Calculations on SnAlAg₂Co₄ (#123) (1:1 superlattice) with MACE-MPA-0 (machine-learned potential) (remark: doubtful: it relaxed to a cell whose proportions differ from the given one's by over 8%) yield a cell volume per atom of 13.9 A^3/atom.

With DFT (PBEsol), we obtain for WB₂ (tungsten diboride) (#166) a formation enthalpy of -0.38 eV/atom.